First-principles data

compound; space group; case; functional; remark; ΔEB(Te 3d) relative to Te_As (q = +1) [eV]
zinc-blende gallium(III) arsenide; #216; Te–Cu defect pair (TeAs–CuGa), charge -1, atom: Te with 1 Cu at 2.56 Å and 3 Ga at 2.64 Å, part of the defect; PBEsol ΔSCF on r²SCAN geometries; "such values missed their lab check, which had only other elements; one k-point can split like atoms by about 0.3 eV"; -0.70